Simulation summary

## amorphous InGaZnO4 (cooled at 3 K/ps), Ga atom (neighbours O at 1.86, 1.86, 2.10 and 2.12 Å; H at 1.61 Å; nearest metal Zn at 3.09 Å; 1.5 Å from the defect) at an O vacancy holding one H (charge +1; as H on metal; the missing O was bonded to 1 In and 2 Ga; nearest metals Ga at 1.5 Å, Ga at 2.0 Å, In at 2.5 Å, In at 3.2 Å and Ga at 3.6 Å)
LAK on r²SCAN geometries results
remark: such values missed their lab check; a learned potential made the glass; includes a lasting rearrangement of the glass
quadrupole coupling C_Q of ⁷¹Ga: 19.1 MHz
field-gradient asymmetry η: 0.46

## amorphous Ga2O3, Ga atom (bonded to 5 O; 3.08 Å from the defect) at interstitial H (charge -1; as H on metal; nearest metals Ga at 1.5 Å, Ga at 3.0 Å, Ga at 3.1 Å, Ga at 3.1 Å and Ga at 3.2 Å)
r²SCAN results
remark: such values missed their lab check; a learned potential made the glass; usually not the lowest form at this charge
quadrupole coupling C_Q of ⁷¹Ga: -16.7 MHz
field-gradient asymmetry η: 0.74